DFT results

β-trisilicon tetranitride, Ti_Si-C_Si, charge 0, Cs symmetry, local vibrational mode: the highest of 2, in a phonon gap; RPBE at r2SCAN's lattice (remark: its lab check passed, but had no case like this; may lie within the host's longitudinal optical band); harmonic vibrational wavenumber: 749 1/cm
hydroxylated monoclinic HfO2(-111), with 2.3 terminal OH and 2.3 bridging OH per nm², C atom (in C2H3O2; bonded to 2 O and C) of reacted acetic acid (split into C2H3O2 (on Hf) and H (on O)), coverage 0.76 per nm²; r2SCAN ΔSCF on r2SCAN+rVV10 geometries (remark: not checked against measurements; other products may be lower); initial-state C 1s CLS vs. C with 2 O and one C as nearest neighbors in AcOH vapor: 0.66 eV
H-passivated Si(100)-2×1 with each dimer atom bonded to one H, reaction Si-H* + SiH2I2 → Si-I* + SiH3I, simulation cell cross-section 1.18 nm²; r2SCAN+rVV10 (remark: not checked against measurements); energy change of reaction from isolated reactants to adsorbed products: -0.51 eV; reaction energy from the separated reactants to the separated products: -0.25 eV; reaction energy for desorption of the gaseous product: 0.26 eV
fcc Al(111) roughened by a half-monolayer strip of its own atoms between two straight steps, step-step distance approx. 14.7 Å, in-plane cell area 83 Å²; PBEsol + Boltzmann transport (remark: the same calculation in r2SCAN missed its lab check); non-specularity 1 − p of electron scattering (0 if specular): 0.623; dρ/d(1/t) per surface in the thick-film limit, averaged over transport directions: 5.56 μΩ cm nm; Δρ∥·t per surface in the large-thickness limit (current parallel to the steps, along [10-1]): 4.39 μΩ cm nm; surface-scattering resistivity × thickness per surface of a thick film, for transport across the steps along [1-21]: 6.74 μΩ cm nm
neutral Cd atom interacting with a neutral Ir atom in vacuum, lowest electronic state found, relative to the separated-atom limit; scalar-relativistic PBE0 (remark: not checked against measurements); pair interaction energy at an interatomic distance of 0.9 Å: 449.3 eV; pair interaction energy at an interatomic distance of 1 Å: 281.4 eV
CH₃CH₂CH₂CH₂* → CH₃CH₂CH₂CH* + H* step on ruthenium/silicon-terminated CsCl-type RuSi(110); harmonic transition-state theory on RPBE//rev-vdW-DF2; lg(k_fwd/s⁻¹) at 200 °C: 4.1; lg(k_fwd/s⁻¹) at 300 °C: 5.6; lg(k_fwd/s⁻¹) at 400 °C: 6.7; log10 of the reverse rate constant in s⁻¹ at 300 °C, per site at unit coverages: 9.9
Cl* on Si-terminated CoSi₂(111), 2.0 Cl/nm², most stable site; rev-vdW-DF2 (remark: this method missed its lab check on pure metals; the thin clean slab is slightly more stable with its upper planes slid); adsorption energy (Cl taken from gaseous HCl minus ½ H2, negative if exothermic): -0.95 eV
short-circuited NiSi₂(111)/wz-Al₀.₇₅Sc₀.₂₅N(0001)/NiSi₂(111) heterostructure with each electrode terminated by its Si plane, 8 cation planes thick, ordered alloy with zigzag chains of the rarer cation, fluorite-type NiSi2 strained to fit the film, abrupt single-domain model; r2SCAN+rVV10 (remark: not checked against measurements); minimum principal strain of the electrode matched to the film (tensile positive): -2.5 %; maximum principal strain of the electrode matched to the film (tensile positive): -1.8 %
a bilayer of α-In2Se3-type Ga2S3 (fourfold side up) on α-In2Se3-type Ga2S3 (fourfold side down) midway between AbBcA BaCcB and AbBcA CbAaC stacking, sites lettered from the bottom, anions in capitals; rev-vdW-DF2 (remark: not checked against measurements; sensitive to the choice of valence shells); ΔE vs. AbBcA BaCcB stacking: 15.69 meV per unit cell; vertical distance between the nearest atomic planes of adjacent layers: 3.191 angstrom
TlBi2 (space group P6/mmm), r2SCAN structure; PBEsol + Boltzmann transport with a constant mean free path (remark: the same calculation in r2SCAN missed its lab check; without dispersion, so weakly bound layers or chains may lie too far apart; the lattice has imaginary phonons at 295 K in one or more functionals); apparent carrier density 1/(e·abs(⟨RH⟩)) at 295 K: 4.07 ×10²² cm⁻³; Hall-effect mobility at 295 K per nm of carrier mean free path: 1.46 cm2/V·s
overlayer of O atoms on TiSi(210) (Si termination, b < c < a), cell cross-section 0.97 nm^2; optB88-vdW//rev-vdW-DF2 (remark: not checked against measurements; the surface itself rearranges; at best metastable in rev-vdW-DF2; may be far too high, as forms that rebuild the surface were set aside); ΔEf per adsorbate at 19.5 nm^-2 vs. O₂(g), mean: -3.84 eV
amorphous In-Ga-Zn-O (In:Ga:Zn = 5:1:3), O atom (bonded to 3 In; to 3 In and 1 Ga without the defect; 3.08 Å from the defect) at an O vacancy (charge +2; the missing O was bonded to 3 In and 1 Zn; nearest metals In at 2.3 Å, In at 2.7 Å, Zn at 2.7 Å, In at 2.8 Å and In at 3.4 Å); LAK on r2SCAN geometries (remark: such values missed their lab check; a learned potential made the glass; includes a lasting rearrangement of the glass); nuclear quadrupole coupling constant C_Q of ¹⁷O: 4.33 MHz